First-principles data

Q: What does r2SCAN meta-GGA give for a Ga atom (bonded to 4 O; 3.59 Å from the defect) at an O vacancy (charge 0; the missing O was bonded to 3 In and 1 Zn; nearest metals Zn at 1.6 Å, In at 1.6 Å, In at 2.3 Å, In at 2.5 Å and Ga at 3.6 Å) in InGaZnO4 with an amorphous structure (remark: such values missed their lab check; a learned potential made the glass)?
A: The ⁷¹Ga C_Q is -12.2 MHz and the asymmetry η_Q of the quadrupole coupling tensor is 0.48.